Calculated properties

- BaPbSn₂O₆ [Amm2]: HSE06@PBE calculated direct band gap 3.461 eV